Formula & Symmetry & System & Functional & Mean distance to the closest neighbouring atom [Å] & Film thickness measured between the outermost atomic centers [Å] & Smallest interatomic separation [Å] \\
\hline
HfTiSi2 & P21/m & (010) surface, 7.4 Å film & DFT-PBEsol & 2.486 & 5.729 & 2.365 \\
(010) ordered PtGe$_{0.5}$Si$_{0.5}$ surface & Pmc2$_1$ & 18.1 Å thick film & DFT-PBEsol & 2.422 & 16.64 & 2.338 \\